Formula & Symmetry & Functional & E_surf [J m-2] \\
\hline
Hf4CO(100) surface & P2_1/c & r2SCAN+rVV10 & 2.05 \\
InPtSr(210) surface & Pnma & r²SCAN & 0.74 \\